First-principles data

Calculations on a neutral sulfur vacancy (V_S) (site 3 of 4) in orthorhombic Cd₄ZnS₄Te [No. 44] (supercell size: 30 atoms, reference: pure elements) with DFT (LDA) (remark: doubtful: it includes the strain energy of another functional's geometry) yield a defect formation energy of 4.17 eV.